crystal	system	functional	remark	quadrupole coupling C_Q of ⁷¹Ga [MHz]
amorphous Ga2O3	Ga atom (bonded to 5 O at 1.90 to 2.00 Å), defect-free, quenched sample 7	r²SCAN with semicore states	such values missed their lab check; a learned potential made the glass	19.5
amorphous oxide with a metal composition of In:Ga:Zn = 1:4:1	Ga atom (bonded to 4 O; 3.24 Å from the defect) at an O vacancy holding two H (charge +2; as one H on metal and a hydroxyl; the missing O was bonded to 3 Ga and 1 Zn; nearest metals Ga at 1.8 Å, Ga at 2.0 Å, Ga at 2.4 Å, Zn at 2.7 Å and Ga at 3.5 Å)	LAK on r²SCAN geometries	such values missed their lab check; a learned potential made the glass	9.0
amorphous oxide of In and Ga in the atomic ratio 1:1	Ga atom (bonded to 5 O; 3.89 Å from the defect) at an O vacancy holding one H (charge +1; as H on metal; the missing O was bonded to 2 In and 2 Ga; nearest metals Ga at 1.6 Å, In at 2.2 Å, In at 2.3 Å, Ga at 2.6 Å and Ga at 3.6 Å)	HSE06 on r²SCAN geometries	such values missed their lab check; a learned potential made the glass	23.7
amorphous oxide of In and Ga in the atomic ratio 2:1	Ga atom (bonded to 4 O; 3.67 Å from the defect) at an O vacancy holding one H (charge +1; as H on metal; the missing O was bonded to 4 In; nearest metals In at 2.0 Å, In at 2.3 Å, In at 2.4 Å, In at 2.5 Å and In at 3.3 Å)	LAK on r²SCAN geometries	such values missed their lab check; a learned potential made the glass; includes a lasting rearrangement of the glass	13.5